Computed values

V2AlC [P63/mmc], Mn_{i} defect / RPBE on r2SCAN geometries / magnetic moment on the Mn atom 1.65 μ_B
Os [P63/mmc], vacancy-mediated Mn diffusion, on the Os sublattice, in a pair with one Os vacancy / RPBE on r2SCAN geometries / magnetic moment of Mn at the transition state 1.67 μ_B